Calculations on interstitial Au in β-Si3N4 (P63/m) (charge 0, spin 1/2, about C3h symmetry, nucleus: N with 3 Si at 1.73 to 1.74 Å, 5.42 Å from the atom with the most spin, mean of 6 alike) with r2SCAN on HSE06 geometries (remark: in a test radical the isotropic part was over 25% off the all-electron value) yield an isotropic part of the nitrogen-14 hyperfine tensor of 0.97 MHz and a ¹⁴N anisotropic hyperfine constant b (A∥ = a + 2b) of 0.14 MHz.